Computed values

Mo2RuAl5 (P4/mmm)
functional: v2-sregTM
D(E) averaged from about 0.4 eV below to about 0.4 eV above EF: 0.677 states/eV per atom

6R-tantalum(IV) selenide, palladium substitutional on tantalum (site 2 of 2), 1 in 8
functional: r2SCAN meta-GGA
D(E) averaged from about 0.4 eV below to about 0.4 eV above EF: 0.334 states/eV per atom

ordered Mg0.125Zn0.875Se0.25Te0.75 (Cm), boron substitutional on zinc (site 6 of 7), 1 in 14
functional: PET-OMAD-S (machine-learned potential)
energy of substitution: 2.78 eV

In3AgPdIrY3 (P3), magnesium substitutional on indium, 1 in 9
functional: r2SCAN meta-GGA
energy of substitution: 0.57 eV

CaSr2I6 (C2/m)
functional: PET-MAD-S 1.6+D3(BJ) (machine-learned potential)
ΔHf: -2.17 eV/atom

AlCo2Si (Fm-3m), gallium substitutional on silicon, 1 in 8
functional: DFT (PBEsol)
energy of substitution: 0.56 eV

GdH2O2Cl (P21/m)
functional: MS0
calculated widest band gap in the vicinity of the Fermi level: 4.505 eV
calculated HOMO-LUMO energy gap ΔEHL: 4.505 eV

RhMg2Si (11-20) (P63/mmc), 10.4 Å film
functional: r2SCAN meta-GGA
surface energy per unit area: 1.41 J/m²